First-principles data

Within r2SCAN, B2 Be1 S4 (P4_2/m, no. 84) is found to have a V/N of 24.0 Å3/atom.

Within r2SCAN, Gd1 Na1 O6 Ti2 (Cmc2_1, no. 36) is found to have a V/N of 11.5 Å3/atom.

Nb3 O20 V5 (P4, no. 75) was studied in r2SCAN+U, where its V/N equals 12.9 Å3/atom.

GaSiTe (R-3m) was studied in r2SCAN+rVV10, where its V/N equals 26.6 Å3/atom.